RPBE//r2SCAN+rVV10 predicts that the etch step (*Si)(*SiH)SiF2 + HCl(g) → (*Si)SiClF2 + *SiH2 (HCl breaking the Si-Si chain bond; once the site has reacted with 1 HF) on H/Si(110) at a coverage of one H on every top-layer Si atom (1.25 nm² cell) (remark: r2SCAN+rVV10 missed its lab check on barriers) has an activation energy Ea with respect to the adsorbed reactant state of 1.49 eV, a ΔE‡ measured from the separated reactants of 1.47 eV and an Ea,rev of 0.94 eV. rev-vdW-DF2//r2SCAN+rVV10 gives the etch step (*O)3Si(OH) + HF(g) → (*O)3SiF + H2O(g) (HF replacing OH) on a-SiO₂ with 2.1 OSiMe3/nm² and 2.1 OH/nm² (at the Si that starts bonded to O at 1.60, O at 1.61, O at 1.62 and O at 1.65 Å, whose 1.62 Å bond breaks, 1.45 nm² cell) (remark: r2SCAN+rVV10 missed its lab check on barriers; one patch of a glass that a learned potential made; one site of one small amorphous model) an activation energy Ea with respect to the adsorbed reactant state of 1.06 eV, a ΔE‡ measured from the separated reactants of 0.57 eV and a backward activation energy Ea,b (adsorbed products as reference) of 1.21 eV.